crystal; symmetry; system; method; remark; result
diamond-cubic elemental silicon; -; Va(Si)-mediated Ge(Si) diffusion, neutral; RPA+ on r2SCAN's orbitals; "r2SCAN's gap at that k-point is only 0.50 eV in one structure, and the RPA is unsure at small gaps; this method missed its lab check"; Em (3D) 0.57 eV
bixbyite indium sesquioxide; Ia-3; Va(In)-mediated B(In) diffusion, -3 charge state; r2SCAN; -; "Em (3D) 2.27 eV; energy of the highest saddle point for an impurity jump 2.06 eV"
zinc-blende indium(III) phosphide; F-43m; Ca interstitial migration, +2 charge state; HSE06; -; Em (3D) 1.38 eV
orthorhombic disilicon dinitride oxide; -; Cl interstitial migration, -1 charge state; CCSD(T) embedded in RPA+; this method missed its lab check; E_mig for diffusion along [0 0 1] 0.62 eV
hexagonal lanthanum(III) oxide; P-3m1; Cl interstitial migration, -1 charge state; r2SCAN; In r2SCAN a form with the displaced host atom further from the guest, or the host further rearranged, lies up to 0.4 eV below the lowest compact form; "ΔEm for migration in the (0 0 1) plane 0.95 eV; upper limit of the migration energy for three-dimensional diffusion 2.21 eV"
CuN4Na2O12; P21/c; Na interstitial migration, ion charge: 1, path: the easiest; HSE06 on a learned potential's paths; -; migration energy 0.56 eV
wurtzite zinc(II) oxide; -; Va(Zn)-mediated Si(Zn) diffusion, neutral; RPA+ on HSE06's orbitals; this method missed its lab check; ΔEm for migration in the (0 0 1) plane 2.66 eV
SrTiO3; -; Ag migration by the interstitial mechanism, tetragonal, charge +2, unpaired electrons: 1; RPA+ on r2SCAN's orbitals; "The program warned of lost_moment; this method missed its lab check"; Em (3D) 2.07 eV
C4H12AgNSe5; Cc; Ag diffusion via vacancies, ion charge: 1, path: the easiest; HSE06 on a learned potential's paths; -; migration energy 0.30 eV
cubic O8Ti3Zn2; -; Zn interstitial migration, ion charge: 2, path: the easiest; r2SCAN on a learned potential's paths; -; migration energy 2.09 eV
ZnS; -; V migration by the interstitial mechanism, zinc-blende, charge +2, unpaired electrons: 3; RPA+ on r2SCAN's orbitals; "By the program's test, r2SCAN's top is a crossing of two electronic states, and not a smooth saddle; this method missed its lab check"; Em (3D) 1.66 eV
wurtzite aluminium nitride; P63mc; Va(Al)-mediated Be(Al) diffusion, -4 charge state; r2SCAN; The guest and the vacancy have formal charges of one sign, so they may repel, and be kept together only by the definition; "ΔEm for migration in the (0 0 1) plane 2.15 eV; energy of the highest saddle point for an impurity jump 1.80 eV; upper limit of the migration energy for three-dimensional diffusion 2.45 eV"
ordered zinc-blende In0.5Ga0.5As; P-4m2; Si interstitial migration, +2 charge state; HSE06; -; ΔEm for migration in the (0 0 1) plane 0.89 eV
β-trisilicon tetranitride; P63/m; Va(N)-mediated O(N) diffusion, +2 charge state; HSE06; At the highest saddle the closed shell isn't the lowest electronic state; "migration barrier height along [0 0 1] 5.27 eV; energy of the highest saddle point for an impurity jump 4.95 eV"
wurtzite gallium(III) nitride; P63mc; Ti interstitial migration, +2 charge state, unpaired electrons: 2; HSE06; "If the spin changes on the way, to 0 unpaired electrons, the barrier in r2SCAN could be as low as 1.26 eV; If the spin changes on the way, to 0 unpaired electrons, the barrier in HSE06 could be as low as 1.52 eV"; ΔEm for migration in the (0 0 1) plane 2.09 eV
SiC; -; F migration by the interstitial mechanism, 4H, charge -1; HSE06; this method missed its lab check; ΔEm for migration in the (0 0 1) plane 2.47 eV